Simulation summary

BEEF-vdW on rev-vdW-DF2 geometries run on clean Al(111) single-crystal surface, ordered monolayer of the amine C10H6F17N (R-NH2 → RNH2*, R = 1H,1H,2H,2H-perfluorodecyl), 2.42 molecules per square nanometre, with 1 in the computational cell (remark: not checked against measurements) finished: substrate work function before coating = 4.27 eV
rev-vdW-DF2 run on clean Ir(111) single-crystal surface, ordered monolayer of the thiol C6H6S (R-SH → RS* + ½ H2, R = phenyl), 3.93 molecules per square nanometre, with 2 in the computational cell (remark: not checked against measurements) finished: substrate work function before coating = 5.80 eV
optB88-vdW on rev-vdW-DF2 geometries run on clean Ta(110) single-crystal surface, ordered monolayer of the carboxylic acid C7H5F9O2 (R-COOH → RCOO* + ½ H2, R = 1H,1H,2H,2H-perfluorohexyl), 2.61 molecules per square nanometre, with 1 in the computational cell (remark: not checked against measurements; noisy by about 0.05 eV) finished: substrate work function before coating = 4.99 eV
BEEF-vdW on rev-vdW-DF2 geometries run on bare Cu(110), ordered monolayer of the carboxylic acid C13H26O2 (R-COOH → RCOO* + ½ H2, R = dodecyl), 4.46 molecules per nm², 2 per cell (remark: not checked against measurements) finished: substrate work function before coating = 4.66 eV
optB88-vdW on rev-vdW-DF2 geometries run on uncoated RuO2(110) substrate, ordered monolayer of the amine C6H7N (R-NH2 → RNH2*, R = phenyl), 5.1 molecules per square nanometre, with 2 in the computational cell (remark: not checked against measurements; r2SCAN+rVV10's magnetism here may be an artefact; noisy by about 0.05 eV) finished: substrate work function before coating = 5.75 eV
optB88-vdW on rev-vdW-DF2 geometries run on clean Pt(111) single-crystal surface, ordered monolayer of the phosphonic acid C4H11O3P (R-PO(OH)2 → RPO3H* + ½ H2, R = butyl), 5 molecules per square nanometre, with 1 in the computational cell (remark: not checked against measurements; noisy by about 0.05 eV) finished: substrate work function before coating = 5.99 eV
optB88-vdW on rev-vdW-DF2 geometries run on clean Rh(111) single-crystal surface, ordered monolayer of the phosphonic acid C6H2F5O3P (R-PO(OH)2 → RPO3H* + ½ H2, R = pentafluorophenyl), 4.02 molecules per square nanometre, with 2 in the computational cell (remark: not checked against measurements; noisy by about 0.05 eV) finished: substrate work function before coating = 5.46 eV
BEEF-vdW on rev-vdW-DF2 geometries run on bare Mo(110), ordered monolayer of the carboxylic acid C7H5F9O2 (R-COOH → RCOO* + ½ H2, R = 1H,1H,2H,2H-perfluorohexyl), 2.38 molecules per nm², 1 per cell (remark: not checked against measurements) finished: substrate work function before coating = 4.79 eV